Calculated properties

* KLi11Au6Sn6 [P-3m1]: r²SCAN+rVV10, with faces that a learned potential relaxed and DFT didn't E_f (5 nm NP, from slabs relaxed by MLIP, not DFT) -0.360 eV atom⁻¹